Simulation summary

## TiNi₆Pd (space group P4/mmm)
r2SCAN results
saturation magnetisation μ_0M_s: 0.25 T
electron spin polarisation at ε_F: -65 %

## RbNa3(NO3)4 (space group R32)
r2SCAN results
formation energy per atom: -0.99 eV/atom

## La₆Ir₃Au₂ (space group C2/m)
r2SCAN results
single-crystal elastic constant C46: 6.5 GPa

## Cs₂Sc₂HfS₆ (space group C2/m)
r2SCAN+SOC results
spin splitting of the valence band: 0.00 meV
linear-in-k valence-band spin-splitting parameter: 0.00 eV Å
conduction-band spin splitting Δ_c: 0.00 meV
conduction-band spin-splitting coefficient α: 0.00 eV Å

## NbMo2 (space group I4/mmm)
r2SCAN results
absorption cross section per particle volume (C_abs/V) for a small sphere immersed in water, 400 to 700 nm: 9.8 μm²/μm³
absorption cross section per particle volume (C_abs/V) for a small sphere immersed in water, 700 to 1350 nm: 3.8 μm²/μm³

## MgMn₆Nb₄O₁₈ (space group P3)
r2SCAN+U results
main component V_zz of the EFG tensor at Mg: 0.82 ×10²¹ V/m²
asymmetry parameter η of the Mg EFG tensor: 0.00
modulus of the magnesium nuclear quadrupole coupling e²Qq/h: 3.97 MHz
highest nuclear quadrupole resonance frequency of magnesium: 1.19 MHz

## RaHgF₅ (space group Immm)
r2SCAN results
DOS at E_F: 0.24 per eV per atom

## BePH3 (space group C2)
r2SCAN+rVV10 results
m_h* (∥ a): 0.49 m0
effective hole mass parallel to b: 0.50 m0